Computed values

1. parallel bilayer of WSi2N4 in AbBcBbA AbBcBbA stacking, 4 GPa out-of-plane compression, bottom-to-top site notation, anions capitalized: rev-vdW-DF2 (remark: not checked against measurements) energy (enthalpy) relative to AbBcBbA BcCaCcB stacking 138.55 meV per unit cell, vertical separation between the closest atomic planes of neighboring layers 3.143 angstrom